First-principles data

DFT-r2SCAN run on monoclinic Li4PbPdO6 (space group C2) finished: d_NN(Li–O) = 2.00 Å, d_NN(Pd–O) = 2.01 Å, d_NN(Pb–O) = 2.17 Å
DFT-r2SCAN run on tetragonal Ti2MnGa (space group P4/mmm) finished: d_NN(Ti–Ga) = 2.80 Å, d_NN(Ti–Mn) = 2.80 Å
r2SCAN+rVV10 run on trigonal WMoTe3Se (space group P3m1) finished: d_NN(Mo–Se) = 2.57 Å, d_NN(Mo–Te) = 2.71 Å, d_NN(W–Te) = 2.71 Å
r2SCAN+U+rVV10 run on K3Mn2InCl9 (space group P-3m1) finished: d_NN(Mn–Cl) = 2.48 Å, d_NN(In–Cl) = 2.67 Å, d_NN(K–Cl) = 3.55 Å
r2SCAN+rVV10 run on tetragonal Cs2SiBrCl5 (space group I4mm) finished: d_NN(Si–Cl) = 2.22 Å, d_NN(Si–Br) = 2.44 Å, d_NN(Cs–Cl) = 3.60 Å
DFT-r2SCAN run on orthorhombic TlCu4F7 (space group Immm) finished: d_NN(Cu–F) = 1.91 Å, d_NN(Tl–F) = 2.87 Å
DFT-r2SCAN run on YCmO4 (space group R-3m) finished: closest curium–oxygen separation = 2.19 Å, d_NN(Y–O) = 2.36 Å
r2SCAN+rVV10 run on LaGdCl3 (space group C2/m) finished: d_NN(Gd–Cl) = 2.74 Å, d_NN(La–Cl) = 2.90 Å
DFT-r2SCAN run on tetragonal U2Ir2In (space group P4/mbm) finished: d_NN(U–Ir) = 2.78 Å, d_NN(Ir–In) = 2.97 Å
DFT-r2SCAN run on tetragonal CrRu3Si2 (space group P4/mmm) finished: d_NN(Ru–Si) = 2.46 Å, d_NN(Cr–Ru) = 2.64 Å
r2SCAN+rVV10 run on trigonal NaZr3Te6 (space group P-3m1) finished: d_NN(Zr–Te) = 2.89 Å, d_NN(Na–Te) = 3.15 Å
r2SCAN+rVV10 run on C10H8CoN2S2 (space group C2/c) finished: d_NN(H–C) = 1.08 Å, d_NN(N–C) = 1.35 Å, distance between nearest carbon atoms = 1.37 Å, d_NN(C–S) = 1.73 Å, d_NN(N–Co) = 2.00 Å
DFT-r2SCAN run on PrNi2As2 (space group P4/nmm) finished: d_NN(Ni–As) = 2.37 Å, d_NN(Pr–Ni) = 3.14 Å
DFT-r2SCAN run on monoclinic Ag2PdCr2S6 (space group C2/m) finished: d_NN(Ag–S) = 2.37 Å, d_NN(Cr–S) = 2.38 Å, d_NN(Pd–S) = 2.38 Å
r2SCAN+U run on monoclinic BaFeF5 (space group P2_1/c) finished: d_NN(Fe–F) = 1.90 Å, d_NN(Ba–F) = 2.65 Å
r2SCAN+rVV10 run on rhombohedral Sr3US6 (space group R-3c) finished: d_NN(U–S) = 2.54 Å, d_NN(Sr–S) = 3.03 Å